First-principles data

Compound	Space group	System	Method	Volume [Å³ per atom]
InBNP	P-6m2	-	PET-OMAD-S+D3(BJ) (machine-learned potential)	16.1
In2NAs	R3m	+0.5% biaxial strain in the (11-20) plane	DFT (PBE)	22.4
ordered Ge0.0625Si0.9375	Amm2	-0.8% biaxial strain in the (010) plane	DFT (PBEsol)	20.1
Hg6SeTe5	P-3m1	-	DFT (PBEsol)	26.4
MgSn5O6	P4mm	+2.4% biaxial strain in the (001) plane	MACE-MPA-0+D3(BJ) (machine-learned potential)	17.9
NaMgHBr2	Pmmm	-	DFT (PBEsol)	20.8
Cd5SeTe4	I-4	-	PET-OMat-S+D3(BJ) (machine-learned potential)	33.4
V3Fe3Co2	P-4m2	+1% biaxial strain in the (001) plane	MACE-MPA-0 (machine-learned potential)	12.0
Ni2AgCuAl2	Amm2	+2.4% biaxial strain in the (001) plane	DFT (PBEsol)	15.5
beta-V2H	C2/m	+3% biaxial strain in the (001) plane	DFT (PBE)	10.0
SiSn	P-3m1	-	GFN1-xTB (tight binding)	27.0
RbCuMnS2	I-4m2	-3% biaxial strain in the (001) plane	DFT (PBE)	21.3